Fluorine hopping between interstitial positions in titanium disilicide (space group Cmcm) (at the highest saddle for diffusion in three dimensions, F next to 2 Si and 2 Ti) was studied in r²SCAN (remark: rough, from a coarse k-mesh), where its V_rel equals 14.6 Å3. A substitutional silver dopant in silicon (in its lowest form at each charge) was studied in r²SCAN (remark: the spin is unsure), where its Ω_rel at q = 0 equals 4.9 Å3, its dE_f/dε for biaxial strain in the (001) plane, tension positive, q = 0 equals -38 meV/% and its slope of defect formation energy vs. axial tensile strain, uniaxial stress in the [110] direction, q = 0 equals -18 meV/%. A silver interstitial in ferroelectric orthorhombic hafnia (in the lowest form on its migration path) was studied in HSE (remark: a rival form or path lies close; not checked against measurements), where its Ω_rel at q = 0 equals 18.2 Å3. A missing carbon atom complexed with a nitrogen substitutional on carbon in 4H-silicon carbide (in the lowest form on its migration path) was studied in HSE (remark: a rival form or path lies close; the pair may not be bound; not checked against measurements), where its trace of the relaxation volume tensor for q = +2, EF at the VBM equals -4.0 Å3 and its Ω_rel for q = +2 with EF at the conduction-band minimum equals -3.2 Å3.